{"formula": "Y2Co2Ag", "sg": "#127", "xc": "r²SCAN", "volume [A^3/atom]": 19.8}